{"compound": "gas-phase reaction SiF3CH3 + HF → SiF4 + CH4", "method": "PBE0-D3(BJ)//ωB97X-D3(BJ)", "enthalpy of reaction at 298 K [kJ mol⁻¹]": -118.7}
{"compound": "amorphous In-Ga-Zn-O (In:Ga:Zn = 5:1:3)", "system": "O atom (bonded to 4 In; to 3 In without the defect; 3.59 Å from the defect) at an O vacancy holding one H (charge -1; as H on metal; the missing O was bonded to 3 In and 1 Zn; nearest metals In at 2.0 Å, In at 2.0 Å, Zn at 2.3 Å, In at 2.5 Å and In at 3.7 Å)", "method": "r2SCAN", "remark": "not checked against measurements; a learned potential made the glass; it may ionize in a larger cell; metals trap two of the electrons, and in HSE06 such forms are almost never as stable as charge +1; without the cell's charged background, about 0.2 eV higher per unit of positive charge; with the core hole its sign may differ", "initial-state ΔBE(O 1s) vs. the O mean in the defect-free film [eV]": -0.51, "ΔE_B(O 1s, initial state) with respect to the same site in the defect-free cell [eV]": 0.34}
{"compound": "monoclinic zirconia", "space_group": "P21/c", "system": "C_O-Si_Zr complex, lowest formation energy configuration for each q", "method": "r2SCAN", "remark": "not checked against measurements", "minimum principal component of the elastic dipole tensor, charge state +2, Fermi level at the valence band maximum (positive for expansion) [eV]": -8.9, "intermediate principal double-force moment of the defect (elastic dipole, positive = expansive), charge +2, Fermi level at the top of the valence band [eV]": -3.9, "maximum principal elastic dipole, charge +2, E_F − E_VBM = 0 (positive for expansion) [eV]": 3.8}
{"compound": "β-Si3N4(0001) with respective NH2 and NH surface densities of 6.0 and 6.0 nm⁻²", "system": "reaction N-H* + BMe3 → N-BMe2* + CH4 (first ligand exchange), A_cell = 1.50 nm²", "method": "r2SCAN+rVV10", "ZPE contribution to E_a (from the adsorbed state) [eV]": -0.10, "ZPE correction to the TS energy (relative to separated reactants) [eV]": 0.01, "ΔZPE of adsorption prior to reaction [eV]": 0.11, "ΔZPE (separated reactants → separated products) [eV]": 0.03}